Pt3RuY4 (P4/mmm), neutral Pt monovacancy (VPt) (site 2 of 2), 32-atom cell by HSE -> N(E) within ~0.4 eV of E_F 0.398 states/eV per atom
AlBa2BiO6 (Fm-3m) by BLYP+D3(BJ) -> calculated VBM–CBM gap 0.00 eV